We ran rev-vdW-DF2 on r²SCAN+rVV10 geometries on the reaction Si-O + NH3 → Si-NH2 + H-O of one molecule with one Si-O bond in amorphous Zn2SiO4 (mean over 3 typical bonds) (remark: the same calculation in r2SCAN+rVV10 missed its lab check on reaction energies; a learned potential made the glass; the search is unsure in glasses with a metal; at some sites the attacked bond doesn't fully break) and found that its reaction energy relative to the gas-phase molecule and the pristine glass (negative = exothermic) is 1.25 eV.
We ran r²SCAN on r²SCAN+rVV10 geometries on a Ta atom (in Br5Ta; bonded to 5 Br, and to O of the surface) of reacted TaBr5 (turned into Br5HOTa (with OH from the slab, with no bond to the surface)) on hydroxylated α-Al2O3(0001), with 15.3 bridging OH per nm² (coverage 0.73 per nm²) (remark: other products may be lower; less sure, as electrons probably drifted into a level that the hole pulls down) and found that its Q_Bader of Ta (final state, incl. core-hole charge) is 2.06 e and its Bader electrons gained by the adsorbate upon core-hole creation (overestimates the charge transfer) is 0.31.
When Zn on Ti's site in tetragonal SrTiO3 [I4/mcm] (charge -1, spin 1/2, about C1 symmetry, nucleus: O with 1 Ti at 1.82 Å, 1 Zn at 2.05 Å and 4 Sr at 2.68 to 2.84 Å, 2.93 Å from the atom with the most spin, mean of 2 alike) is calculated with r²SCAN on HSE06 geometries (remark: this charge is never the stable one; some of the distortion may be the host's own), the eQV_zz/h at the ¹⁷O nucleus is -1.17 MHz and the spin-up minus spin-down electron count in the atom's Voronoi cell is 0.014 electrons.
We ran r²SCAN + T-matrix and Boltzmann transport on La_Zn in zinc indium gallium oxide ZnInGaO4 [R3m] (ordered model, q = +1, n_def = 1×10²⁰ cm⁻³, without phonon-carrier scattering) (remark: this method missed its lab check on dopants that give free carriers; the defect's scattering is probably a little low; the real, disordered material conducts heat much less well) and found that its average phonon-defect scattering rate at 0.5 THz due to force-constant changes only is 0.42 ns⁻¹, its average phonon-defect scattering rate at 1 THz due to force-constant changes only is 9.2 ns⁻¹, its average phonon-defect scattering rate at 1.5 THz due to force-constant changes only is 110 ns⁻¹ and its average phonon-defect scattering rate at 2 THz due to force-constant changes only is 170 ns⁻¹.
We ran r²SCAN+rVV10 on the reaction Si-O + H2S → Si-SH + H-O of one molecule with one Si-O bond in hydrogen-free a-SiOC containing 9 at.% carbon (Si42C10O64 cell) (site selected as typical, Si–O distance 1.66 Å, first shell of 3 O and 1 C for the attacked Si and 2 Si for the leaving O, Si–O–Si = 129°) (remark: this method missed its lab check on reaction energies; the glass is a bond-switching model; other bonds change too) and found that its change in Gibbs free energy on reaction at 1 bar per gaseous species and 25 °C is 2.48 eV, its change in Gibbs free energy on reaction at 1 bar per gaseous species and 400 °C is 3.11 eV and its change in Gibbs free energy on reaction at 1 bar per gaseous species and 900 °C is 3.89 eV.
When As_O in cubic In2O3 (μ_tot(q = +2) = 1 μB, μ_tot(q = +1) = 0 μB) is calculated with DD-r²SCAN + one-dimensional multiphonon theory with HSE06 coupling (remark: it has rearranged away from the named sites; one charge is never the lowest (negative U); other routes probably dominate; such values missed their lab check badly, and real capture can be far faster), the direct MPE electron capture cross section at 300 K (initial charge +2) is 3.7e-16 cm².
We ran PBEsol on HSE06 geometries on an O vacancy (charge 0; 4.6 Å into the amorphous SiO2 from the interface; nearest its centre are Si at 1.3 Å, Si at 1.4 Å and O at 2.2 Å) in a stack of m-HfO2(001) on a-SiO2 (remark: atoms' shifts narrowly missed their lab check; one small model of the interface) and found that its defect-induced initial-state O 1s core-level shift for one atom 3.4 Å from the defect center is 0.08 eV, its defect-induced Si 2p BE shift without final-state effects (one atom 3.5 Å from the defect center, lower signed value of the 2 site types there) is -0.03 eV, its initial-state ΔBE(Si 2p) due to the defect (single atom, higher ΔBE of 2 site types 3.5 Å from defect center) is 0.06 eV and its defect-induced initial-state O 1s core-level shift for one atom 3.6 Å from the defect center is -0.05 eV.
We ran binary-encounter-Bethe (BEB) theory on Hartree-Fock orbitals with an ωB97M-V threshold on gaseous MnCp(CO)(CNMe) (name: carbonyl(cyclopentadienyl)(methyl isocyanide)manganese) (remark: not checked against measurements; a ground state's spin is unsure) and found that its k_ion (Maxwellian electrons, kBT = 2 eV) is 1.6e-15 m³/s, its k_ion (Maxwellian electrons, kBT = 3 eV) is 7.6e-15 m³/s, its k_ion (Maxwellian electrons, kBT = 5 eV) is 3.5e-14 m³/s and its k_ion (Maxwellian electrons, kBT = 10 eV) is 1.6e-13 m³/s.
We ran ωB97M-V/SMD//B3LYP-D4 on the aqueous cleavage of the Si-Si bond of SiH3-SiH3 (a cluster model of silicon) by NH2O⁻ (3 further explicit waters, etchant at 1 mol/L, associative path) (remark: this method missed its lab check; in ωB97M-V/SMD it lies below a neighboring minimum, so is no barrier from that side; the vibrations don't confirm a saddle) and found that its Gibbs energy of the second transition state relative to the separated reactants (Si-O forms and Si-Si breaks, 25 °C) is 32.7 kJ/mol.
When a Br atom (bonded to Al of the surface; accepting an H bond from F) of reacted HBr (split into Br (on Al) and H (on F)) on AlN(0001) with 75% F coverage relative to the top-layer Al sites (surface coverage 1.00 nm⁻²) is calculated with PBEsol ΔSCF on r²SCAN+rVV10 geometries (remark: not checked against measurements; the slab has an unscreened polarization field; other products may be lower), the Br 3d5/2 XPS chemical shift referenced to the Br atom bonded to H in the free HBr molecule is -1.50 eV.
We ran LAK on r²SCAN geometries on an O atom (bonded to 3 In and 1 Ga; 2.67 Å from the defect) at an O vacancy holding two H (charge 0; as two H on metals; the missing O was bonded to 2 In and 1 Ga; nearest metals Ga at 2.0 Å, In at 2.0 Å, In at 2.2 Å, Ga at 3.2 Å and Ga at 3.4 Å) in amorphous mixed oxide of indium, gallium and zinc in the atomic proportions 3:2:1 (remark: such values missed their lab check; a learned potential made the glass) and found that its nuclear quadrupole coupling constant C_Q of ¹⁷O is 1.49 MHz.
When Ca-substituted Pbca ZrO2 (3.12% of cation sites) carrying both compensating (1.56%) and uncompensated (3.12%) vacancies on the O sublattice (stress-free, Zr31CaO61 SQS supercell, one configuration) is calculated with r²SCAN+rVV10 (remark: not checked against measurements), the shortest pseudocubic lattice parameter is 5.035 Å, the intermediate pseudocubic lattice constant is 5.084 Å and the largest of the three pseudocubic cell lengths is 5.260 Å.
When the etch step (*O)3Si(NH2) + HF(g) + H2O(g) → (*O)3SiF + H2O(g) + NH3(g) (HF replacing NH2, with H2O as the proton's relay) on α-cristobalite SiO2(101) with 4.9 × 10¹⁴ NH2 cm⁻² (A_cell = 1.63 nm²) is calculated with HSE06-D3(BJ)//r²SCAN+rVV10 with a CCSD(T) cluster correction (remark: r2SCAN+rVV10 missed its lab check on barriers; the surface is metastable, as it has a lower form), the reaction barrier measured from the adsorbed initial state is 0.92 eV, the transition-state energy relative to the separated reactants is -0.24 eV, the activation energy of the reverse reaction starting from the adsorbed products is 1.27 eV and the overall Ea (max. rise from any state to a later one, incl. desorption) is 0.92 eV.
We ran LDA + Kubo-Greenwood on PBEsol geometries on Zr randomly substituted for Al in NiAl intermetallic [Pm-3m] (Al-site fraction 12%, overall site fraction 6.1/100, no phonons, direction-averaged) and found that its residual electrical resistivity is 49.8 μΩ·cm and its specific residual resistivity of the defects ρ0/c is 8.1 μΩ cm per % of sites.
We ran PBEsol on r²SCAN+rVV10 geometries on a shorted metal-ferroelectric-metal structure of Pca2_1 ZrO2(001) with Mo(110) as top and bottom electrodes (8 cation planes thick, bcc Mo strained to fit the film, abrupt single-domain model, polarization counted from cubic fluorite, with 1/2 O removed and 1/2 F added for each outermost cation at its top interface, polarized away from the top interface) (remark: not checked against measurements; includes any change in the interface's reconstruction) and found that its energy change from the stoichiometric interface (relative to O2 and F2 at 0 K, uncorrected) is 0.49 eV per O replaced.
We ran r²SCAN with a full core hole on an O atom (of a hydroxyl; neighbours Zn at 2.00 Å (which has 4 O), Zn at 2.05 Å (4 O), Zn at 2.34 Å (5 O); H at 0.981 Å; 0.98 Å from the defect) at interstitial H (charge +1; as a hydroxyl; nearest metals Zn at 2.3 Å, Zn at 2.4 Å, Ga at 2.6 Å, Zn at 2.7 Å and Zn at 3.1 Å) in amorphous Ga-Zn oxide (Ga:Zn = 1:2) (remark: such values missed their lab check; a learned potential made the glass; includes a lasting rearrangement of the glass) and found that its O K-edge XAS onset shift vs. the same atom in the defect-free structure is 1.41 eV and its change in oxygen K-edge X-ray absorption centroid energy from that of the same atom without the defect is 0.72 eV.